Calculated properties

Compound  Space group  Functional  Result
Au2 Ba6 Rh1  P2_1/c  r2SCAN  electrons per atom (filled shells, Ba 5p) 6.0; band centre from the Fermi level (filled shells, Ba 5p) -14.34 eV; electrons per atom (filled shells, Rh 4d) 9.1; band centre from the Fermi level (filled shells, Rh 4d) -2.02 eV; electrons per atom (filled shells, Au 5d) 9.9; band centre from the Fermi level (filled shells, Au 5d) -4.61 eV
La3PSe2  C2/m  r²SCAN+rVV10  interband ε2 (0.5 eV) 33; interband ε2 (0.75 eV) 6.3; interband ε2 (1 eV) 2.3; interband ε2 (1.25 eV) 1.3; interband ε2 (1.5 eV) 0.86; interband ε2 (2 eV) 1.2
Sb1 Te1 Ti1  Immm  r2SCAN  volume 23.3 Å³/atom
Co2 Pt1 Rb2 S4  Fmmm  r2SCAN  field gradient Vzz (Rb) -3.02 ×10²¹ V/m²; field gradient's asymmetry (Rb) 0.06; quadrupole coupling size (Rb) 9.76 MHz; highest NQR line (Rb) 4.88 MHz; field gradient Vzz (Co) 11.3 ×10²¹ V/m²; field gradient's asymmetry (Co) 0.42
Br8 Cs3 Cu2 Tl1  P-3m1  r²SCAN + spin-orbit coupling  valence spin splitting 0.00 meV; valence spin splitting coefficient α 0.00 eV Å; conduction spin splitting 0.00 meV; conduction spin splitting coefficient α 0.00 eV Å
Ca3CrN4  Pmn21  r²SCAN + spin-orbit coupling  r2SCAN gap with the coupling 1.98 eV
Ba1 Gd1 O3  R-3c  r2SCAN  mean Bader charge (Ba) 1.58 e; mean Bader charge (Gd) 2.14 e; mean Bader charge (O) -1.24 e
Fr2 I6 Pt1  Fm-3m  r²SCAN+rVV10 shifted to the HSE06 gap  direct absorption at 589 nm 9.7 per μm; efficiency of an ideal solar cell 0.5 μm thick by direct absorption 15.4 %